## clean Co(0001), surface Co atom (bonded to H and 9 Co, and to Si of the adsorbate; 0.1 Å above the adsorbate-free surface's top heavy atom; one of 3 alike) beside reacted SiH3(NiPr2) (split into C6H15NSi (on Co) and 2 × H (on Co)), coverage 1.19 per nm²
RPBE ΔSCF on r²SCAN+rVV10 geometries results
remark: its lab check passed, but had no case like this; other products may be lower; about the mean of a spin-split line
Co 2p3/2 relative binding energy (substrate line set to zero): 0.00 eV

## CoSi₂(111) (bare, Si-Co-Si termination), surface Co atom (bonded to 7 Si, and to Si of the adsorbate; 0.5 Å below the adsorbate-free surface's top heavy atom; one of 2 alike) beside reacted Si2H6 (split into SiH3 (on Co) and SiH3 (on Co and Si)), coverage 0.91 per nm²
RPBE ΔSCF on r²SCAN+rVV10 geometries results
remark: its lab check passed, but had no case like this; other products may be lower
Co 2p3/2 relative binding energy (substrate line set to zero): -0.02 eV